Calculated properties

Crystal & Case & Method & Remark & Result \\
\hline
a free-standing (210) film of 12 cation layers cut from antipolar orthorhombic (Pbca) Hf0.5Zr0.5O2 & indexed on a 10.0 × 5.2 × 5.1 Å cell, Hf and Zr in alternate planes, bare & r2SCAN+rVV10 & not checked against measurements & mean bond length in cation plane 7 from the higher-E$_{vac}$ surface 2.142 Å; mean bond length in cation plane 8 from the higher-E$_{vac}$ surface 2.142 Å; mean bond length in cation plane 9 from the higher-E$_{vac}$ surface 2.141 Å; mean bond length in cation plane 10 from the higher-E$_{vac}$ surface 2.137 Å; mean bond length in cation plane 11 from the higher-E$_{vac}$ surface 2.138 Å; mean bond length in cation plane 12 from the higher-E$_{vac}$ surface 2.069 Å \\
isolated slab with 16 metal-atom layers built from bulk ferroelectric Pca21 HfO$_{2}$ in the (101) orientation & polar axis c, bare, faces named by its polarization as cut & r2SCAN+rVV10 & not checked against measurements; the film left that phase as it relaxed, and what it became depends on the search; the phase may yet survive in DFT; a lower form may have been missed & mean metal–ligand bond distance ⟨d⟩ in metal layer 7 numbered from the positive polar face 2.138 Å; mean metal–ligand bond distance ⟨d⟩ in metal layer 8 numbered from the positive polar face 2.113 Å; mean metal–ligand bond distance ⟨d⟩ in metal layer 9 numbered from the positive polar face 2.127 Å; mean metal–ligand bond distance ⟨d⟩ in metal layer 10 numbered from the positive polar face 2.128 Å; mean metal–ligand bond distance ⟨d⟩ in metal layer 11 numbered from the positive polar face 2.129 Å; mean metal–ligand bond distance ⟨d⟩ in metal layer 12 numbered from the positive polar face 2.129 Å \\
isolated slab with 10 metal-atom layers built from bulk ferroelectric Pca21 ZrO$_{2}$ in the (011) orientation & polar axis c, bare, faces named by its polarization as cut & r2SCAN+rVV10 & not checked against measurements; the film left that phase as it relaxed, and what it became depends on the search & mean metal–ligand bond distance ⟨d⟩ in metal layer 7 numbered from the positive polar face 2.134 Å; mean metal–ligand bond distance ⟨d⟩ in metal layer 8 numbered from the positive polar face 2.124 Å; mean metal–ligand bond distance ⟨d⟩ in metal layer 9 numbered from the positive polar face 2.145 Å; mean metal–ligand bond distance ⟨d⟩ in metal layer 10 numbered from the positive polar face 2.117 Å \\